DFT results

DFT-PBEsol run on NbMoAg2Al4 in P-4m2, #115, at the lattice parameters of NbMoCu2Al4 finished: phonon-limited in-plane resistivity ρ_ab at room temperature = 38.17 μΩ-cm, c-axis ρ_e-ph at room temperature = 39.51 μΩ-cm, dimensionless electron–phonon coupling λ_el-ph = 0.547, mean free path of electrons at room temperature = 4.202 nm
PET-OMat-S (machine-learned potential) run on AlB3SbAs3 in Cm finished: longitudinal sound velocity v_l (polycrystalline) = 6.181 km/s, shear sound speed (polycrystalline) = 3.743 km/s, Debye characteristic temperature from elastic data = 474.2 K
DFT-PBEsol run on HfGe3O8 in Cmmm finished: bulk modulus B_0 = 223 GPa
r2SCAN+SOC run on BaPtZn2 in R-3m, #166 finished: theoretical bandgap energy = 0.00 eV
DFT-r2SCAN run on Ti3In in I4/mmm finished: phonon-limited in-plane resistivity ρ_ab at room temperature = 28.91 μΩ-cm, c-axis ρ_e-ph at room temperature = 91.64 μΩ-cm, dimensionless electron–phonon coupling λ_el-ph = 0.348, mean free path of electrons at room temperature = 4.471 nm
AM05 run on W3Rh in Pm-3m, #221, at the lattice parameters of W3Ag finished: N(E) within ~0.2 eV of E_F = 0.994 states/eV per atom, Fermi velocity averaged over the Fermi surface = 5.774 10⁵ m/s
AM05 run on Y2Si2O7 in C2/m, on the lattice of Sc2Si2O7 finished: theoretical smallest valence-to-conduction band gap at the same k-point = 5.375 eV
DFT-r2SCAN run on Zn4GaSn in Pmmm finished: theoretical bandgap energy = 0.00 eV